* FeSi-type ZrSb: GGA-PBEsol Poisson's ratio (Voigt–Reuss–Hill average) 0.259, longitudinal wave speed cL in a polycrystal 5.054 km/s, transverse wave speed cT in a polycrystalline solid 2.884 km/s, ΘD (elastic) 340.1 K
* pyrite-type IrSe2: GGA-PBEsol Poisson's ratio (Voigt–Reuss–Hill average) 0.309, longitudinal wave speed cL in a polycrystal 4.759 km/s, transverse wave speed cT in a polycrystalline solid 2.501 km/s, ΘD (elastic) 317.2 K
* cubic ordered Al0.75Ga0.25 (space group #221): r²SCAN Poisson's ratio (Voigt–Reuss–Hill average) 0.358, longitudinal wave speed cL in a polycrystal 5.503 km/s, transverse wave speed cT in a polycrystalline solid 2.589 km/s, ΘD (elastic) 343.4 K
* BaTiO3 (space group Pm-3m), on the lattice of BaTaO3: r²SCAN Poisson's ratio (Voigt–Reuss–Hill average) 0.205, longitudinal wave speed cL in a polycrystal 6.723 km/s, transverse wave speed cT in a polycrystalline solid 4.097 km/s, ΘD (elastic) 562.4 K; vs measured: unstrained BaTiO3 (P4mm): Poisson's ratio = 0.3 (ceramic, approximate value), longitudinal speed of sound = 5.5 km/s, transverse speed of sound = 3160 m/s (298 K, poled ceramic, constant D (piezoelectrically stiffened))